HSE06 run on Mg2VN3 [Cmc21], temperature: 300 finished: lattice thermal conductivity along the c axis at 300 K (BTE, HSE06) = 36.60 W/m-K
HSE06 run on YMoO3 [Pnma] finished: phonon mean free path at which the normalized cumulative κ_L reaches 0.5 (BTE with HSE06, T = 300 K) = 4.3 nm, fraction of the scattering of heat-carrying phonons arising from four-phonon (4ph) processes in an HSE06 Boltzmann transport calculation at 300 K = 24.9 %
r²SCAN run on YPt8P2 [C2/m] finished: mass per unit volume = 15.94 g/cc, energy relative to competing phases = -19 meV per atom, E_coh = 5.82 eV per atom, electronic density of states at the Fermi level N(E_F) = 0.40 per eV per atom
HSE06 run on HgGa4Sb4Te [Cm] finished: theoretical band gap = 0.62 eV
r²SCAN run on CaCoIO6 [P312], (0001) surface, no spin finished: ionisation energy = 3.70 eV
the Boltzmann equation for a metal (r2SCAN, scaled by Ziman's formula, with PBEsol's spin-orbit correction) run on Sc3IrAg2 [Cmmm] finished: phonon-limited resistivity at 77 K from the Ziman formula (r2SCAN, including any spin-orbit correction) = 4.91 μΩ-cm
r²SCAN run on MoGe2 [Pnma] finished: enthalpy of formation = -0.15 eV per atom
r²SCAN run on Zn2Ge3O8 [P4332] finished: bulk modulus B_0 = 163 GPa
r2SCAN+rVV10 run on Al2TeSe2 [Cc] finished: bulk modulus B_0 = 35 GPa
r²SCAN run on AcVO3 [Pm-3m] finished: shear modulus of elasticity = 104 GPa, Young modulus = 264 GPa
r2SCAN+rVV10 run on Sc3Bi2Te [C2/m] finished: mean atomic volume = 26.3 Å^3/atom
r²SCAN run on CsNiI3 [P63/mmc] finished: mass per unit volume = 4.93 g/cc, energy relative to competing phases = -1 meV per atom, E_coh = 2.74 eV per atom